First-principles data

With optB88-vdW//rev-vdW-DF2, we obtain for Rh(Me-amd)(CO)2 adsorbed on Rh(111) precovered with 7.6 CO per nm² (1.57 nm² cell, Me-amd: N,N'-dimethylacetamidinate) (remark: the same calculation in rev-vdW-DF2 missed its lab check on clean surfaces) an adsorbate binding energy (negative = attractive) of -2.60 eV. Calculations on O-precovered Ru(0001) (11.8 O per nm²) with adsorbed CH<sub>3</sub> (surface cell area 1.02 nm²) with r2SCAN+rVV10//rev-vdW-DF2 (remark: the same calculation in rev-vdW-DF2 missed its lab check on clean surfaces) yield an adsorbate binding energy (negative = attractive) of -1.52 eV and a ΔE<sub>ads</sub> relative to the clean surface (positive = weaker adsorption) of 0.94 eV. With r2SCAN+rVV10//rev-vdW-DF2, we obtain for Co(acac)2 adsorbed on Co/Si-terminated CoSi(100) precovered with 14.1 Si per nm² (1.56 nm² cell, acac: acetylacetonate) (remark: the same calculation in rev-vdW-DF2 missed its lab check on clean surfaces; the surface itself rearranges; an adsorbed state may be short-lived; the slab's lower magnetic state isn't used; may be bound too weakly, as this method favours another spin) an adsorbate binding energy (negative = attractive) of -2.07 eV and a ΔE<sub>ads</sub> relative to the clean surface (positive = weaker adsorption) of 0.74 eV. With rev-vdW-DF2//r2SCAN+rVV10, we obtain for MoO<sub>2</sub>Cl<sub>2</sub> adsorbed on germanium (100)-(2×1) with one SH and one H on every dimer, the SH groups lined up on the same side of the row (non-dissociative adsorption, θ = 0.78 nm⁻²) (remark: not checked against measurements) an electronic adsorption energy ΔE<sub>ads</sub>, exothermic negative of -0.54 eV. Calculations on RuO<sub>4</sub> on clean β-Si<sub>3</sub>N<sub>4</sub>(0001) (non-dissociative adsorption, θ = 0.67 nm⁻²) with rev-vdW-DF2//r2SCAN+rVV10 (remark: not checked against measurements; not fully relaxed; the surface is metastable, as it has a lower form) yield an electronic adsorption energy ΔE<sub>ads</sub>, exothermic negative of -5.60 eV. Calculations on Si3H8 adsorbed on Si-terminated TaSi2(10-12) precovered with 11.8 Si per nm² (1.53 nm² cell) with r2SCAN+rVV10//rev-vdW-DF2 (remark: the same calculation in rev-vdW-DF2 missed its lab check on clean surfaces) yield an adsorbate binding energy (negative = attractive) of -0.61 eV. Calculations on EtSH adsorbed on Pt(111), with a quarter layer of O in fcc hollows (2×2) (non-dissociative adsorption, θ = 0.94 nm⁻²) with r2SCAN+rVV10 (remark: not checked against measurements) yield an electronic adsorption energy ΔE<sub>ads</sub>, exothermic negative of -1.63 eV. Calculations on PH<sub>3</sub> adsorbed on Al/Cu-terminated θ-CuAl<sub>2</sub>(101) with rev-vdW-DF2 (remark: this method missed its lab check) yield an adsorbate binding energy (negative = attractive) of -0.60 eV. With r2SCAN+rVV10//rev-vdW-DF2, we obtain for SiH<sub>4</sub> adsorbed on the (111) surface of Ir precovered with 2.5 Me-amd per nm² (1.61 nm² cell, Me-amd: N,N'-dimethylacetamidinate) (remark: the same calculation in rev-vdW-DF2 missed its lab check on clean surfaces; a pose with a barely broken bond is lower; an adsorbed state may be short-lived; only a state on top of the layer, and a chemisorbed one may have been missed; it may split as it lands) an adsorbate binding energy (negative = attractive) of -0.30 eV. With RPBE//rev-vdW-DF2, we obtain for Al(CH<sub>2</sub>CHCH<sub>2</sub>)I<sub>2</sub> adsorbed on the (10-11) facet of Ni<sub>2</sub>Al<sub>3</sub> with Al as the terminating layer (remark: the same calculation in rev-vdW-DF2 missed its lab check) an adsorbate binding energy (negative = attractive) of -1.98 eV and a ΔE<sub>form</sub> (ref. Al(s), CH<sub>4</sub>(g), HI(g), H<sub>2</sub>(g)) of -0.16 eV. Calculations on SiCl<sub>2</sub>F<sub>2</sub> on the Ni/Si-terminated NiSi(010) surface (b < a < c setting) with r2SCAN+rVV10//rev-vdW-DF2 (remark: the same calculation in rev-vdW-DF2 missed its lab check) yield an adsorbate binding energy (negative = attractive) of -0.38 eV and a reaction energy of formation from gaseous HF, SiH<sub>4</sub>, HCl and H<sub>2</sub> of -4.80 eV. With RPBE//rev-vdW-DF2, we obtain for Ru(acac)2(CO)2 adsorbed on Al-terminated RuAl(100) precovered with 14.9 Al per nm² (1.61 nm² cell, acac: acetylacetonate) (remark: the same calculation in rev-vdW-DF2 missed its lab check on clean surfaces; the program warned about an electronic state; an adsorbed state may be short-lived; the layer is metastable) an adsorbate binding energy (negative = attractive) of 0.52 eV. With rev-vdW-DF2, we obtain for Pt(CH3)2(CO)2 adsorbed on Si-terminated PtSi(011) (axes b < a < c) precovered with 3.8 CH3 per nm² (surface cell area 1.58 nm²) (remark: this method missed its lab check on clean surfaces) an adsorbate binding energy (negative = attractive) of -1.26 eV. With RPBE-D3//r2SCAN+rVV10, we obtain for BCl<sub>3</sub> on AlN(0001) with the top Al atoms 75% OH- and 25% H<sub>2</sub>O-covered (non-dissociative adsorption, θ = 1.00 nm⁻²) (remark: not checked against measurements; the slab has an unscreened polarization field; the surface is metastable, as it has a lower form; a bond of the surface opens) an electronic adsorption energy ΔE<sub>ads</sub>, exothermic negative of -1.37 eV. With rev-vdW-DF2//r2SCAN+rVV10, we obtain for ClF<sub>3</sub> on GaN(0001) with the top Ga atoms 75% OH- and 25% H<sub>2</sub>O-covered (non-dissociative adsorption, θ = 0.95 nm⁻²) (remark: not checked against measurements; the slab has an unscreened polarization field; the surface is metastable, as it has a lower form; at best metastable, as a reacted form is lower in r2SCAN+rVV10) an electronic adsorption energy ΔE<sub>ads</sub>, exothermic negative of -0.94 eV. Calculations on H<sub>2</sub> on Al/Rh-terminated RhAl(110) with 13.8 preadsorbed H atoms/nm² (surface cell area 1.01 nm²) with rev-vdW-DF2 (remark: this method missed its lab check on clean surfaces) yield an adsorbate binding energy (negative = attractive) of -0.06 eV. With HSE06-D3//r2SCAN+rVV10, we obtain for CoCp2 adsorbed on bare monoclinic HfO2(001) (coverage 0.95 per nm², intact) (remark: not checked against measurements; partly dissociated, with a bond stretched by over 18%; the surface is metastable, as it has a lower form; a bond of the surface opens) an electronic adsorption energy ΔE<sub>ads</sub>, exothermic negative of -1.31 eV. Calculations on NO on the (110) surface of molybdenum precovered with 10.7 CO species per nm² (surface cell area 1.12 nm²) with rev-vdW-DF2 (remark: this method missed its lab check on clean surfaces) yield an adsorbate binding energy (negative = attractive) of -2.58 eV and a ΔE<sub>ads</sub> relative to the clean surface (positive = weaker adsorption) of 1.25 eV. Calculations on CO on Al/Ni-terminated NiAl(110) with 12.8 preadsorbed Al atoms/nm² (surface cell area 0.94 nm²) with RPBE//rev-vdW-DF2 (remark: the same calculation in rev-vdW-DF2 missed its lab check on clean surfaces; the surface itself rearranges) yield an adsorbate binding energy (negative = attractive) of -0.25 eV and a ΔE<sub>ads</sub> relative to the clean surface (positive = weaker adsorption) of 0.67 eV. Calculations on O<sub>2</sub> adsorbed on the clean GaP(110) surface (non-dissociative adsorption, θ = 0.80 nm⁻²) with rev-vdW-DF2//r2SCAN+rVV10 (remark: the same calculation in r2SCAN+rVV10 missed its lab check; at best metastable, as a reacted form is lower in r2SCAN+rVV10) yield an electronic adsorption energy ΔE<sub>ads</sub>, exothermic negative of -1.02 eV. With HSE06-D3//r2SCAN+rVV10, we obtain for HCOOH adsorbed on fluorinated anatase TiO2(101), with 5.2 terminal F and 5.2 bridging F per nm² (coverage 0.86 per nm², intact) (remark: not checked against measurements) an electronic adsorption energy ΔE<sub>ads</sub>, exothermic negative of -0.40 eV. Calculations on SiH3(NMe2) adsorbed on Si(111), with one F on each top Si atom (non-dissociative adsorption, θ = 0.87 nm⁻²) with ωB97M-V//r2SCAN+rVV10 (remark: not checked against measurements; an idealized termination) yield an electronic adsorption energy ΔE<sub>ads</sub>, exothermic negative of -0.47 eV. With RPBE//rev-vdW-DF2, we obtain for SiF<sub>2</sub> on the Mo/Si-terminated (110) surface of tetragonal MoSi<sub>2</sub> (remark: the same calculation in rev-vdW-DF2 missed its lab check) an adsorbate binding energy (negative = attractive) of -1.68 eV and an E<sub>form</sub> (ref. HF(g), SiH<sub>4</sub>(g), H<sub>2</sub>(g)) of -2.56 eV. With rev-vdW-DF2, we obtain for SiH<sub>2</sub>Cl<sub>2</sub> adsorbed on Ni-terminated δ-Ni<sub>2</sub>Si(100) (axes b < a < c) precovered with 5.7 CO per nm² (surface cell area 1.05 nm²) (remark: this method missed its lab check on clean surfaces; the layer rearranges into a higher form than its reference, and a lower one may exist; an adsorbed state may be short-lived) an adsorbate binding energy (negative = attractive) of -1.29 eV.